{"formula": "interstitial O defect in the near-interface region of a SiO2/4H-SiC(11-20) stack", "case": "amorphous SiO2 layer, 0.8 Å away from interface 1, bonded to 2 silicon atom(s) when the charge is +1 and 2 when it is -2", "xc": "DFT-HSE06", "remark": "one site in one model; its rebonding leaves an atom further out short of a bond; the defect moves or rebonds away from this site; not converged with the cell's size; its depth differs with its charge; this method missed its lab check", "vertical level above valence band of 4H-SiC (charge -1 to -2) [eV]": 2.10, "relaxation energy after the vertical transition (charge -1 to -2) [eV]": 0.44, "mass-weighted displacement ΔQ between the charge states (-1/-2) [amu^½ Å]": 1.7}